Compound & Space group & Case & Method & Result \\
\hline
Li3YF6 & R3 & - & r²SCAN, at 0 K, by one route & spontaneous polarisation 43.9 μC/cm² \\
Cs3AuGe4 & Pmmn & temperature: 300 & r2SCAN meta-GGA & share of the heat-carrying phonons' scattering that is by four-phonon collisions at 300 K by the Boltzmann equation in r2SCAN 17 %; free path beyond which half of the heat is carried at 300 K by the Boltzmann equation in r2SCAN 12.3 nm \\
Sc2W2AlC2N & P6_3/mmc & - & r2SCAN meta-GGA & volume 13.2 Å³/atom \\
Bi2Al4O9 & Pbam & - & r2SCAN meta-GGA & calculated least direct gap 3.31 eV \\